{"formula": "monoclinic Eu1 K1 P1 Se4", "sg": "P21/m", "xc": "r2SCAN+rVV10", "elastic constant (C44) [GPa]": 11.8, "elastic constant (C55) [GPa]": 13.2, "elastic constant (C66) [GPa]": 3.3, "elastic constant (C15) [GPa]": -10.0, "elastic constant (C25) [GPa]": 0.8, "elastic constant (C35) [GPa]": 2.6}
{"formula": "hexagonal Ga4 Mg6 Sr1", "sg": "P-6m2", "xc": "r2SCAN", "mean Bader basin volume (Sr) [Å³]": 22.5, "mean Bader basin volume (Mg) [Å³]": 8.2, "mean Bader basin volume (Ga) [Å³]": 41.8}
{"formula": "Li5NiSi2O8", "sg": "C2", "xc": "r2SCAN+U shifted to the HSE06 gap", "calculated onset above band gap [eV]": 0.07, "onset of direct absorption at 10 per μm [eV]": 2.81, "direct absorption at 589 nm [per μm]": 0.00, "efficiency of an ideal solar cell 0.5 μm thick by direct absorption [%]": 8.8}
{"formula": "monoclinic C5H4O2N2", "sg": "P21/m", "xc": "r2SCAN+rVV10 shifted to the HSE06 gap", "refractive index at 589 nm (along b)": 1.49, "refractive index at 589 nm (along a)": 1.89, "refractive index at 589 nm (perpendicular to the ab plane)": 1.92}